Calculated properties

compound  space group  system  method  remark  calculated band gap [eV]  experimental value
GeSb2Se2Te2  R3m  nanosheet, thickness 1 layer  DFT-HSE06  doubtful: the step to a band edge, which was taken from another method's bands, may not hold here  0.30  -
(010)-oriented GaBO2S surface  Ima2  18.0 Å thick  DFT-PBEsol  -  1.19  -
(100)-oriented PdNiGe2 surface  Pmn21  3.6 Å thick  DFT-r2SCAN  -  0.00  -
(010)-oriented Nb2AsP surface  Cm  8.5 Å thick  DFT-PBE  -  0.00  -
HfZrSe2Te2  Pm  nanosheet, N = 3 layers  DFT-PBE  -  0.00  -
MoSeTe  R3m  -  DFT-HSE06  -  1.15  -
(10-10)-oriented rhombohedral GaF3 surface  -  4.3 Å thick  HSE06@PBE  -  6.60  bulk GaF3 (R-3c): band gap = 9.8 eV
(10-10)-oriented Cs3RbBr2I2 surface  R-3m  7.4 Å thick  PBEsol0  -  4.43  -
HZn2AsO5  P-1  -  HSE06@PBE  -  4.48  -
MnO  -  thin (001)-oriented layer, thickness ≈ 11 Å, Cu substituted for the outermost Mn  DFT (LDA)  -  0.00  -
ScTaO4  I-4m2  -  MS2  -  2.89  -
K2AuBi  Cmcm  -  DFT (LDA)  -  0.85  -
(010)-oriented VSn2 surface  Fddd  7.1 Å thick  DFT-r2SCAN  -  0.00  -
MgO  F-43m  -  PBE0@PBE  -  5.80  MgO (Fm-3m): band gap = 8.0 eV (probably optical gap)
(110)-oriented AlN surface  F-43m  4.6 Å thick  DFT-r2SCAN  -  2.08  bulk AlN (zincblende, F-43m): band gap = 5.34 eV
(10-11)-oriented Rb2CO3 surface  P63/mcm  6.1 Å thick  PBE0@PBE  -  4.48  -